| formula | symmetry | system | measured | method | remark | result |
|---|---|---|---|---|---|---|
| lanthanum arsenide (La$_3$As$_4$) | P$\bar{1}$ | - | - | r2SCAN+rVV10 | - | ρ$_{calc}$ 5.90 g/cc; energy above the lowest-energy combination of other phases 49 meV atom⁻¹; atomisation energy per atom 5.10 eV atom⁻¹; DOS at the Fermi level 0.05 per eV per atom |
| Zn5FeScO8 | R3m | - | - | r2SCAN+U | - | cell volume per atom 11.7 Å³/atom |
| Tc$_2$Ti$_3$ZrSr$_6$O$_{18}$ | C2/m | - | - | r2SCAN+U | - | cell volume per atom 12.4 Å³/atom |
| manganese iron fluoride (MnFeF$_5$) | P$\bar{1}$ | - | - | r2SCAN+U | - | shear modulus μ 31 GPa; modulus of elasticity in tension 80 GPa |
| TiSnWO7 | P-1 | - | - | r2SCAN+rVV10 | - | theoretical bandgap energy 2.88 eV |
| Ti$_3$AlTbCa$_3$O$_{12}$ | Pc | - | - | B3LYP | 4f levels left out | theoretical fundamental gap including spin–orbit effects 4.67 eV |
| Cu2RhTiO6 | P-1 | - | - | DFT-r2SCAN | - | total magnetic moment per atom 0.01 μB/atom |
| cobalt carbide (Co$_3$C$_2$) | P$\bar{3}$m1 | - | - | DFT-r2SCAN | - | cell volume per atom 8.8 Å³/atom |
| Rh2Si2Se | Pnma | - | - | r2SCAN+rVV10 | - | ΔH$_f$ -0.58 eV atom⁻¹ |
| B2CO | Pmn21 | - | - | DFT-r2SCAN | - | total magnetic moment per atom 0.00 μB/atom |
| Ca3LaAlAs4 | Pcca | - | - | DFT-r2SCAN | - | ρ$_{calc}$ 4.12 g/cc; energy above the lowest-energy combination of other phases 27 meV atom⁻¹; atomisation energy per atom 4.17 eV atom⁻¹ |
| lanthanum gallium oxide (LaGa$_3$O$_6$) | Cmc2$_1$ | - | - | r2SCAN+rVV10 | - | ρ$_{calc}$ 5.69 g/cc; atomisation energy per atom 5.52 eV atom⁻¹ |
| barium lanthanum gallium arsenide (BaLa$_2$Ga$_2$As$_4$) | P$\bar{1}$ | - | - | DFT-r2SCAN | - | ρ$_{calc}$ 5.63 g/cc; atomisation energy per atom 4.24 eV atom⁻¹ |
| intermetallic Ti$_2$Mo$_3$Al$_5$ | Pmmm | - | - | DFT-r2SCAN | - | cell volume per atom 15.3 Å³/atom |
| CoFeVO5 | Pnma | - | - | r2SCAN+U | - | cell volume per atom 12.8 Å³/atom |
| gold ruthenium telluride (Au$_2$RuTe$_3$) | C2/c | - | - | r2SCAN+rVV10 | - | ρ$_{calc}$ 10.78 g/cc; energy above the lowest-energy combination of other phases 67 meV atom⁻¹; atomisation energy per atom 3.81 eV atom⁻¹; DOS at the Fermi level 0.20 per eV per atom |
| rhodium fluoride (Rh$_3$F$_4$) | P$\bar{3}$ | compare: mixture | - | BEEF-vdW against the same mixture relaxed again | - | BEEF-vdW energy relative to the mixture of competing phases 134 meV atom⁻¹ |
| HgBeSe2 | I-42d | - | - | r2SCAN+rVV10 | - | ρ$_{calc}$ 6.92 g/cc; energy above the lowest-energy combination of other phases 31 meV atom⁻¹; atomisation energy per atom 3.08 eV atom⁻¹ |
| nickel bismuth sulfide (Ni$_3$Bi$_2$S$_2$) | Pmmn | - | - | r2SCAN+rVV10 | - | ΔH$_f$ -0.32 eV atom⁻¹ |
| Mg4CdS5 | I-4m2 | - | - | the RPA on the bulk modulus (on r2SCAN's orbitals) | - | RPA bulk modulus 62 GPa |
| rhodium ruthenium oxide (RhRu$_2$O$_6$) | Cmmm | - | - | DFT-r2SCAN | - | cell volume per atom 10.4 Å³/atom |
| rock-salt ThC | Fm-3m | - | linear thermal expansion coefficient = 6.48 10⁻⁶/K (rock salt) | DFT-r2SCAN | - | orientationally averaged coefficient of linear thermal expansion α$_L$ at 300 K from fully quasiharmonic r²SCAN calculations 10.2 10⁻⁶/K; degree of cancellation of the positive thermal expansivity contribution by negative-γ phonon modes at T = 300 K (r2SCAN meta-GGA) 0.00 % |
| tetragonal molybdenum nickel boride | - | (2 1 1) facet, no spin | - | DFT-r2SCAN | - | surface energy 3.07 J/m² |
| Ge4TeSe3 | R3m | - | - | r2SCAN+rVV10 | - | cell volume per atom 24.4 Å³/atom |